Simulation summary

Calculations on gaseous GaMe3(CO) (name: carbonyltrimethylgallium) with ωB97M-V//ωB97X-D3(BJ) yield a proportion of C 2p character in the extra electron's orbital in the optimised anion structure of 63 %, a proportion of O 2p character in the extra electron's orbital in the optimised anion structure of 25 %, a share of the attached electron's orbital in the relaxed anion not accounted for by the isolated atoms' occupied shells of 7 % and a root-mean-square orbital radius r_rms of the excess electron (relaxed anion) of 1.8 Å.
Calculations on gaseous MgCl(NH2) (name: amidochloromagnesium) with ωB97X-D3(BJ) yield a d(Mg–Cl) of 2.183 Å, a d(Mg–N) of 1.878 Å and a θ(Cl–Mg–N) of 180 degrees.
Calculations on the reaction HfCp(NMe2)3 → Hf(C5H5)(NMe2)2* + NMe2* (HfCp(NMe2)3 = (cyclopentadienyl)tris(dimethylamido)hafnium) at a full inhibitor layer of 2,2,6,6-tetramethyl-3,5-heptanedione (enol) (bound by Hthd → C11H19O2* + ½ H2; 1.3 per nm²) on clean (111) facet of Cu (1.48 nm² cell, gas at 10 Pa) with transition-state theory on rev-vdW-DF2//r2SCAN+rVV10 (remark: not checked against measurements; an unconfirmed saddle; the inhibitors move aside, over an unknown barrier; with estimated vibrations) yield a log10 of the rate constant from the adsorbed state in s⁻¹ at 250 °C of -11.1.
Calculations on a single Cu adatom on Ta(110) with 0.25 ML Zn substituted into the top layer with r2SCAN+rVV10 (remark: the added element's arrangement is assumed) yield a minimum adatom–Ta distance at the TS of the lowest-barrier hop of 2.52 Å, an adatom height at the transition state of the easiest hop, relative to the clean surface's outermost atom of 1.97 Å, a Bader charge at the saddle point for the most favorable hop of -0.40 e and an abs(ms) of the adatom from Hirshfeld partitioning, saddle point of the lowest-barrier hop of 0.00 μB.
Calculations on the first intermediate in the aqueous cleavage of the Si-N bond of Si(NH2)2(OH)-NHSiH3 (a cluster model of silicon nitride) by two HF (3 further explicit waters, etchant at 1 mol/L, its parts already together, associative path; at this point: adduct) with ωB97M-V/SMD//B3LYP-D4 yield a WBI of the Si–N bond to the leaving group of 0.68, an IAO partial charge of the central Si of 1.80 e, an IAO partial charge of the leaving nitrogen atom of -1.17 e and a Si-F Wiberg bond order (new bond) of 0.48.
Calculations on one H2 molecule in amorphous TiO2 (at one cell's lowest site, centred 2.33 Å from the nearest atom of the undisturbed glass, closest contact H to O 2.35 Å) with PBE0-D3(BJ) on r2SCAN+rVV10 geometries (remark: not checked against measurements; a learned potential made the glass) yield an incorporation energy relative to the isolated gas species (negative if bound) of 0.14 eV.
With RPBE, we obtain for a 3-atom W cluster on Ir(111) (lowest form found, unreacted with the surface) (remark: the same calculation in r2SCAN+rVV10 missed its lab check) an energy released per atom when isolated adatoms aggregate into the cluster (positive if exothermic) of 0.21 eV, a detachment energy of one atom to an isolated adatom of 0.95 eV, an E_form per atom (vs. bulk metal) of 1.31 eV and an Eb/n relative to isolated gas-phase atoms (positive = bound) of 6.34 eV.
With r²SCAN, we obtain for the 10 O atoms (those within 4 Å of the defect) at an O vacancy (charge +2; the missing O was bonded to 1 In, 1 Ga and 1 Zn; nearest metals In at 2.2 Å, Zn at 2.2 Å, Ga at 2.8 Å, Zn at 3.1 Å and In at 3.5 Å) in InGaZnO4 (amorphous, low density, 5.24 g/cm³) (remark: not checked against measurements; a learned potential made the glass; includes a lasting rearrangement of the glass; without the cell's charged background, about 0.2 eV higher per unit of positive charge) an average initial-state O 1s BE shift vs. the same atoms in the defect-free cell of 0.20 eV.